amorphous 3:1:1 indium-gallium-zinc oxide, O atom (bonded to 3 In and 1 Zn at 2.05 to 2.15 Å), undefected host, quenched structure no. 1
functional: HSE06 on r2SCAN geometries
remark: such values missed their lab check; a learned potential made the glass
¹⁷O quadrupolar coupling constant C_Q: 3.86 MHz

W(CO)6 adsorbed on Si(100)-(2×1), with one OH and one H on each dimer, and every OH on the same side of the row, coverage 0.85 per nm², intact
functional: HSE06-D3//r2SCAN+rVV10
remark: not checked against measurements
E_ad (negative values indicate attraction to the surface): -0.59 eV

zinc-blende boron monophosphide, Na in an interstitial position, +1 charge state, 1 × 10²⁰ defects per cm³, excluding phonon scattering by free carriers
functional: PBEsol (partly with r2SCAN force constants) + T-matrix and Boltzmann transport
remark: the same calculation in r2SCAN missed its lab check on dopants that give free carriers
relative decrease in lattice thermal conductivity κ_L at 300 K: 51 %
300 K thermal resistivity rise due to defects: 2.1 m K/kW

gaseous GeMe2I, name: iododimethylgermanium
functional: r2SCAN-D4//ωB97X-D3(BJ)
remark: not checked against measurements
VIE: 7.69 eV
adiabatic IE: 6.84 eV
adiabatic electron affinity EA_ad: 2.11 eV

L21 Ni2ZnGe, Fuchs–Sondheimer p = 0, no grain-boundary scattering, averaged over orientations
functional: r2SCAN + a Boltzmann size-effect model
remark: not checked against measurements; its bulk resistivity comes from a calculation that missed its lab check
square-wire resistivity at 295 K and 5 nm linewidth: 29.7 μΩ·cm
square-wire resistivity at 295 K and 10 nm linewidth: 22.0 μΩ·cm
square-wire resistivity at 295 K and 20 nm linewidth: 18.0 μΩ·cm
square-wire resistivity at 295 K and 50 nm linewidth: 15.7 μΩ·cm

AlMe2Cl adsorbed on α-cristobalite SiO2(101) with 4.9 Cl per nm², molecular adsorption, coverage 0.61 nm⁻²
functional: RPBE-D3//r2SCAN+rVV10
remark: not checked against measurements; counts from the monomer, though the vapour can be largely dimers; at best metastable, as a reacted form is lower in r2SCAN+rVV10
E_ad (negative values indicate attraction to the surface): -0.34 eV

gaseous CrO2H2⁺, doublet, rearranged, cation of: dihydridodioxochromium
functional: ωB97X-D3(BJ)
lowest Hirshfeld atomic spin density among the O atoms: -0.15
maximum Hirshfeld net spin (α − β) at any one oxygen centre: 0.05
lowest Hirshfeld atomic spin density among the H atoms: -0.03
maximum Hirshfeld net spin (α − β) at any one hydrogen centre: 0.00

shorted capacitor of monoclinic (P21/c) ZrO2 (001) between Si-ended CoSi2(001) electrodes, 8 cation planes thick, clamped to the polar phase's lattice, twofold axis a along the polar phase's long axis, fluorite-type CoSi2 strained to fit the film, abrupt single-domain model
functional: TASK on r2SCAN+rVV10 geometries
remark: the same calculation in HSE06 missed its lab check
(φ_n,top + φ_n,bottom)/2: 1.04 eV
hole injection barrier averaged over the top and bottom electrodes: 3.98 eV

dissociative electron capture by gaseous TaOCl3 to give TaCl3 + O⁻
functional: CCSD(T)//ωB97X-D3(BJ)
remark: not checked against measurements; a ground state's spin is unsure
thermodynamic threshold energy at 0 K: 6.78 eV

Ta grown pseudomorphically on Mo(110), 3 monolayers
functional: r2SCAN+rVV10
work function Φ: 5.15 eV
shortest distance between the first layer and substrate Mo atoms: 2.79 Å
q_Bader per atom (first layer): 0.16 e
surface-layer spin moment per atom, magnitude, from Hirshfeld analysis: 0.00 μB
first moment of the top layer's d-projected DOS relative to E_F: 1.29 eV

Σ51 (117)[1-10] symmetric tilt grain boundary in CsCl-type IrAl
functional: PBEsol + Landauer transport
remark: the same calculation in r2SCAN missed its lab check on pure metals' clean boundaries
specific resistance (resistance × area): 4.74 fΩ m²
average reflection probability R: 61.5 %
ballistic Landauer conductance per unit area: 0.1297 ×10¹⁵ S/m²

a-Al2O3 (7.2 OH/nm²), reaction [C6H13S]* + MoO2Cl2 → Cl* + [C6H13S]MoO2Cl at a full inhibitor layer of hexanethiol (bound by HexSH + OH* → C6H13S* + H2O; 4.5 per nm²), 1.11 nm² supercell, gas pressure 10 Pa
functional: transition-state theory on r2SCAN+rVV10
remark: not checked against measurements; from a constrained structure, not a true saddle; one patch of a glass that a learned potential made; the slab has a lower form; with estimated vibrations
E_a(from adsorbed state, 400 °C) in the Arrhenius rate law: 0.46 eV
log10 A (s⁻¹), reaction from the adsorbed state, 400 °C: 13.2
base-10 logarithm of the unimolecular rate constant from the adsorbed state in s⁻¹ at 400 °C: 9.8
log10 of the reverse rate constant in s⁻¹ at 400 °C: 10.2
log10 of the reaction probability per surface collision at 400 °C: -4.7